{"compound": "Al5 Ga1 N6", "space_group": "P3m1, trigonal", "method": "GGA-PBEsol", "average volume per atom [Å^3/atom]": 11}